First-principles data

According to r2SCAN, ordered CoSe0.5S1.5 in No. 148 has a maximum atomic magnetic moment μ_max of 1.29 μB, a μ_0M_s of 0.26 T, a magnitude of the spin polarisation of the Fermi-level density of states of 100 % and an E(lowest non-FM order) − E(FM) of 68 meV per magnetic atom. According to r²SCAN+U+rVV10, Mn3H13P7O17 in P1 (remark: the magnetic order is undecided) has a maximum atomic magnetic moment μ_max of 4.29 μB, a μ_0M_s of 0.00 T and an E(lowest non-FM order) − E(FM) of -2 meV per magnetic atom. According to r2SCAN, AlCo2GeTa2 in No. 115 (remark: the magnetic order is undecided) has a maximum atomic magnetic moment μ_max of 0.21 μB, a μ_0M_s of 0.08 T, a magnitude of the spin polarisation of the Fermi-level density of states of 42 % and an E(lowest non-FM order) − E(FM) of 1 meV per magnetic atom. At the r2SCAN level, B4FeTb in No. 55 (remark: 4f moments left out; the magnetic order is undecided) shows a maximum atomic magnetic moment μ_max of 1.64 μB, a μ_0M_s of 0.30 T, a magnitude of the spin polarisation of the Fermi-level density of states of 33 % and an E(lowest non-FM order) − E(FM) of 1 meV per magnetic atom.